r²SCAN-D4//ωB97X-D3(BJ) predicts that the gas-phase dissociation AlMe2(NCO) → AlMe(NCO) + CH3 (remark: not checked against measurements) has a bond strength (BDE, 0 K) of 3.29 eV.
B2GP-PLYP-D3(BJ)//ωB97X-D3(BJ) gives O atom loss from gaseous Ga(O)H to form GaH (remark: not checked against measurements) a bond strength (BDE, 0 K) of 4.45 eV.
B2GP-PLYP-D3(BJ)//ωB97X-D3(BJ) gives the gas-phase dissociation TaCl4Br → TaCl4 + Br (remark: not checked against measurements) a bond strength (BDE, 0 K) of 3.11 eV.
PBE0-D3(BJ)//ωB97X-D3(BJ) predicts that Cl atom loss from gaseous GaCl3(AsH3) to form GaCl2(AsH3) (remark: not checked against measurements) has a bond strength (BDE, 0 K) of 4.24 eV.
CCSD(T)//ωB97X-D3(BJ) predicts that WO2(OH)2(g) dissociating to WO2(OH)(g) and OH(g) (remark: not checked against measurements) has a bond strength (BDE, 0 K) of 5.09 eV.
PBE0-D3(BJ)//ωB97X-D3(BJ) predicts that the gas-phase dissociation Fe(chd)(CO)2 → Fe(chd)(CO) + CO (chd: 1,3-cyclohexadiene) (remark: not checked against measurements; a ground state's spin is unsure) has a bond strength (BDE, 0 K) of 1.13 eV.
B2GP-PLYP-D3(BJ)//ωB97X-D3(BJ) predicts that I atom loss from gaseous GeClI2 to form GeClI (remark: not checked against measurements) has a bond strength (BDE, 0 K) of 0.99 eV.
ωB97M-V//ωB97X-D3(BJ) predicts that I atom loss from gaseous SiClI2 to form SiClI (remark: not checked against measurements) has a bond strength (BDE, 0 K) of 1.29 eV.
B2GP-PLYP-D3(BJ)//ωB97X-D3(BJ) gives the gas-phase dissociation TiCl(OMe)3 → TiCl(OMe)2 + OCH3 (remark: not checked against measurements) a bond strength (BDE, 0 K) of 4.16 eV.
B2GP-PLYP-D3(BJ)//ωB97X-D3(BJ) predicts that Cl atom loss from gaseous AgCl(C2H4) to form Ag(C2H4) (remark: not checked against measurements) has a bond strength (BDE, 0 K) of 4.16 eV.
B2GP-PLYP-D3(BJ)//ωB97X-D3(BJ) gives the gas-phase dissociation GeH3(NH2) → GeH3 + NH2 (remark: not checked against measurements) a bond strength (BDE, 0 K) of 3.54 eV.
ωB97M-V//ωB97X-D3(BJ) gives the gas-phase dissociation TaF5(PMe3) → TaF4(PMe3) + F (remark: not checked against measurements) a bond strength (BDE, 0 K) of 6.20 eV.
ωB97M-V//ωB97X-D3(BJ) predicts that the gas-phase dissociation HfH2F → HfH2 + F (remark: not checked against measurements; a structure keeps a stray imaginary mode; spin-contaminated) has a bond strength (BDE, 0 K) of 7.03 eV.
ωB97M-V//ωB97X-D3(BJ) predicts that the gas-phase dissociation COI2 → CI2 + O (remark: not checked against measurements) has a bond strength (BDE, 0 K) of 7.42 eV.
r²SCAN-D4//ωB97X-D3(BJ) predicts that Br atom loss from gaseous FeBr2(CO)4 to form FeBr(CO)4 (remark: not checked against measurements; the double hybrid and the other functionals disagree) has a bond strength (BDE, 0 K) of 1.94 eV.
B2GP-PLYP-D3(BJ)//ωB97X-D3(BJ) gives H atom loss from gaseous AlH(OH2) to form Al(OH2) (remark: not checked against measurements; a structure keeps a stray imaginary mode) a bond strength (BDE, 0 K) of 3.01 eV.
CCSD(T)//ωB97X-D3(BJ) gives H atom loss from gaseous NH2F to form NHF (remark: not checked against measurements) a bond strength (BDE, 0 K) of 3.82 eV.
PBE0-D3(BJ)//ωB97X-D3(BJ) predicts that the gas-phase dissociation MoCp2H2 → MoCp2H + H (remark: not checked against measurements) has a bond strength (BDE, 0 K) of 2.70 eV.
ωB97M-V//ωB97X-D3(BJ) gives H atom loss from gaseous BH3(AsH3) to form BH2(AsH3) (remark: not checked against measurements) a bond strength (BDE, 0 K) of 4.10 eV.
B2GP-PLYP-D3(BJ)//ωB97X-D3(BJ) predicts that CF2=CH → CF2C + H (gas phase) (parent molecule: 2,2-difluorovinyl radical) (remark: not checked against measurements) has a bond strength (BDE, 0 K) of 4.39 eV.
B2GP-PLYP-D3(BJ)//ωB97X-D3(BJ) predicts that the gas-phase dissociation ZnMe2(py) → ZnMe2 + pyridine (py: pyridine) (remark: not checked against measurements) has a bond strength (BDE, 0 K) of 0.40 eV.
r²SCAN-D4//ωB97X-D3(BJ) predicts that Br atom loss from gaseous SiH2FBr to form SiH2F (remark: not checked against measurements) has a bond strength (BDE, 0 K) of 4.07 eV.
r²SCAN-D4//ωB97X-D3(BJ) gives the gas-phase dissociation Ru(CO)(CNMe) → Ru(CO) + CNMe (CNMe: methyl isocyanide) (remark: not checked against measurements; a ground state's spin is unsure) a bond strength (BDE, 0 K) of 2.06 eV.
PBE0-D3(BJ)//ωB97X-D3(BJ) gives the gas-phase dissociation Sc(MeCp)2 → Sc(MeCp) + MeCp (remark: not checked against measurements) a bond strength (BDE, 0 K) of 4.33 eV.
ωB97M-V//ωB97X-D3(BJ) predicts that the gas-phase dissociation SbH2Me → SbHMe + H (remark: not checked against measurements) has a bond strength (BDE, 0 K) of 2.78 eV.
r²SCAN-D4//ωB97X-D3(BJ) gives the gas-phase dissociation Al(iBu)Cl2 → Al(iBu)Cl + Cl (remark: not checked against measurements) a bond strength (BDE, 0 K) of 5.01 eV.
r²SCAN-D4//ωB97X-D3(BJ) predicts that the gas-phase dissociation BH2Me → BHMe + H (remark: not checked against measurements) has a bond strength (BDE, 0 K) of 4.22 eV.
PBE0-D3(BJ)//ωB97X-D3(BJ) predicts that the gas-phase dissociation ReO2(OMe) → ReO(OMe) + O (remark: not checked against measurements) has a bond strength (BDE, 0 K) of 6.83 eV.
PBE0-D3(BJ)//ωB97X-D3(BJ) predicts that H atom loss from gaseous CF3CH2CH3 to form CH3CHCF3 (parent molecule: 1,1,1-trifluoropropane) (remark: not checked against measurements) has a bond strength (BDE, 0 K) of 4.11 eV.
r²SCAN-D4//ωB97X-D3(BJ) gives the gas-phase dissociation WF2Cl2 → WFCl2 + F (remark: not checked against measurements) a bond strength (BDE, 0 K) of 5.16 eV.
CCSD(T)//ωB97X-D3(BJ) predicts that N atom loss from gaseous N2O to form NO (parent molecule: nitrous oxide) (remark: not checked against measurements) has a bond strength (BDE, 0 K) of 4.79 eV.
r²SCAN-D4//ωB97X-D3(BJ) predicts that Br atom loss from gaseous SiHClBr to form SiHCl (remark: not checked against measurements) has a bond strength (BDE, 0 K) of 3.02 eV.